DFT results

## TaPt (Cmcm, #63)
DFT-r2SCAN results
longest center-to-vertex distance in the Ta coordination polyhedron: 2.831 angstrom